At the LDA level, Cd1 Cu2 S2 Se2 Sn1 in Fmm2 shows an energy of mixing from Cu2CdSnSe4 and Cu2CdSnS4 in the I-42m structure of 5.375 meV/atom.